{"formula": "the reaction SiOC(CH3)(CHC(CH3)(O))* → acac* + Si* on Ni/Si-terminated NiSi(010) (axes b < a < c)", "case": "acac: acetylacetonate", "xc": "harmonic transition-state theory on r²SCAN+rVV10//rev-vdW-DF2", "remark": "the same calculation in rev-vdW-DF2 missed its lab check on barriers", "log₁₀ of the forward rate constant kf (s⁻¹) at 200 °C": 2.7, "log₁₀ of the forward rate constant kf (s⁻¹) at 300 °C": 4.5, "log₁₀ of the forward rate constant kf (s⁻¹) at 400 °C": 5.8, "log10(k_rev/s⁻¹) at 300 °C, per site at unit coverages": -1.2}
{"formula": "TaSi₂", "sg": "P6₂22", "case": "solute Ag atoms, rich limits set by the pure elements or spontaneous vacancies, ignoring other compounds", "xc": "optB86b-vdW on r²SCAN geometries", "remark": "the same calculation in r2SCAN missed its lab check; this route is in doubt", "equilibrium activation energy Q for diffusion via Ta vacancies in the Ta-rich limit, measured from its lowest-energy site [eV]": 10.83, "equilibrium Ea for Ta-vacancy-assisted diffusion from the ground-state site, Si-rich [eV]": 7.43}
{"formula": "wurtzite GaN", "sg": "P6₃mc", "case": "point defect Oᵢ, charge -1, spin 1/2, about Cs symmetry, nucleus: Ga with 4 N at 1.95 to 1.99 Å, 4.31 Å from the atom with the most spin, mean of 2 alike", "xc": "DFT-HSE06", "remark": "this charge is never the stable one; the isotropic part lacks core polarization", "Fermi contact term for ⁶⁹Ga [MHz]": -9.08, "Ga-69 dipolar hyperfine constant A_dip (A∥ = A_iso + 2A_dip) [MHz]": 0.81}
{"formula": "amorphous In-Ga-Zn-O (In:Ga:Zn = 3:1:1)", "case": "O atom (bonded to 1 In and 3 Zn; 2.96 Å from the defect) at an O vacancy holding one H (charge -1; as H on metal; the missing O was bonded to 2 In and 2 Zn; nearest metals Zn at 2.0 Å, In at 2.3 Å, In at 2.4 Å, Ga at 2.5 Å and Zn at 2.6 Å)", "xc": "DFT-r2SCAN", "remark": "not checked against measurements; a learned potential made the glass; it may ionize in a larger cell; metals trap two of the electrons, and in HSE06 such forms are almost never as stable as charge +1; without the cell's charged background, about 0.2 eV higher per unit of positive charge; with the core hole its sign may differ", "O 1s binding energy shift in the initial-state approximation, relative to the O mean in the pristine film [eV]": 0.13, "O 1s binding energy shift in the initial-state approximation, relative to the same atom without the defect [eV]": 0.25}
{"formula": "[Ti(OH)₄(H₂O)₂](aq) + NH₃ ⇌ [Ti(NH₃)(OH)₄](aq) + 2 H₂O", "xc": "ωB97M-V/SMD//B3LYP-D4 with no outer waters", "remark": "not checked against measurements, and ωB97M-V/SMD's mean absolute error on binding constants is 8.1 log units", "log Keq at 25 °C": 5.2, "ΔG° of reaction at 25 °C [kJ/mol]": -29.4}
{"formula": "gas-phase abstraction Al(CH3CH(CH3)O)(CH3)2 + CH3 → Al(CH3C(CH3)O)(CH3)2 + CH4", "xc": "ωB97M-V//ωB97X-D3(BJ)", "Eckart κ(T) for the highest transition state at T = 100 °C": 3.5, "Eckart κ(T) for the highest transition state at T = 200 °C": 2.1, "Eckart κ(T) for the highest transition state at T = 300 °C": 1.7, "Eckart κ(T) for the highest transition state at T = 400 °C": 1.5}
{"formula": "the gas-phase reaction Sc(tfac)3 → Sc(tfac)2 + tfac", "case": "tfac: trifluoroacetylacetonato", "xc": "a collision-limit estimate on PBE0-D3(BJ)", "remark": "not checked against measurements; the functionals disagree widely", "maximum possible log10 k∞ at 200 °C, k∞ in s⁻¹": -26.6, "maximum possible log10 k∞ at 300 °C, k∞ in s⁻¹": -18.3, "maximum possible log10 k∞ at 400 °C, k∞ in s⁻¹": -12.4}
{"formula": "dissociation of adsorbed HBr into adsorbed Br and H on Si-terminated NbSi₂(101̄2)", "xc": "RPBE//rev-vdW-DF2", "remark": "the saddle is mainly another motion than the bond's breaking", "intrinsic activation energy of the surface step, from the adsorbed reactant [eV]": 0.13, "TS energy vs. gas-phase reactant [eV]": 0.17}
{"formula": "HfO₂ on Al₂O₃ (both amorphous)", "case": "Hf atom (bonded to 6 O at 1.99 to 2.63 Å; 2.1 Å from the defect's centre; 2.8 Å into the amorphous HfO2 from the interface) at an O vacancy (charge 0; 1.7 Å into the amorphous HfO2 from the interface) in a stack", "xc": "PBEsol ΔSCF on HSE06 geometries", "remark": "atoms' shifts narrowly missed their lab check; one small model of the interface; the frozen core made Hf's shifts 21% too large in test molecules", "XPS binding-energy shift of Hf 4f from the same atom's defect-free value [eV]": -0.31, "initial-state contribution to the Hf 4f core-level shift relative to the same atom without the defect [eV]": 0.08, "Hf 4f ΔBE, final-state part (with defect minus without, same atom) [eV]": -0.39}
{"formula": "TiAl₃", "sg": "I4/mmm", "case": "point defect Alᵢ, D022 structure", "xc": "RPBE", "remark": "not checked against measurements", "effective defect formation energy in the stoichiometric compound at 300 °C [eV]": 2.13}
{"formula": "an adatom of O on free-standing monolayer phosphorene", "xc": "DFT-HSE06", "remark": "not checked against measurements", "binding energy of the free neutral atom to the sheet (positive if bound) [eV]": 4.71}
{"formula": "amorphous In-Ga-Zn oxide (In:Ga:Zn = 2:1:2)", "case": "Ga atom (bonded to 4 O; 3.56 Å from the defect) (the lower in coupling of 2 such) at an O vacancy holding one H (charge +1; as H on metal; the missing O was bonded to 1 In and 2 Ga; nearest metals Ga at 2.1 Å, Ga at 2.4 Å, In at 2.7 Å, Zn at 3.2 Å and Zn at 3.2 Å)", "xc": "LAK on r²SCAN geometries", "remark": "such values missed their lab check; a learned potential made the glass", "⁷¹Ga quadrupolar coupling constant C_Q [MHz]": -18.7}